DFT results

r2SCAN ΔSCF predicts that an Al atom (bonded to 3 O at 1.79 to 1.93 Å and 2 W at 2.62 to 2.73 Å; 2.1 Å into the amorphous Al2O3 from the electrode's outer plane) in a stack of amorphous Al2O3 between W(110) electrodes with 6.2 more O per nm² (remark: atoms' shifts narrowly missed their lab check; one small model of the interface; the stack has a lower, rebuilt form; the oxide's binding energies are probably too high) has a Fermi-level-referenced Al 2p binding energy (calibrated with one measured line) of 73.86 eV.